gas-phase dissociation SiH2(vinyl) → SiH(vinyl) + H; PBE0-D3(BJ)//ωB97X-D3(BJ) (remark: not checked against measurements); bond dissociation energy at 0 K 2.92 eV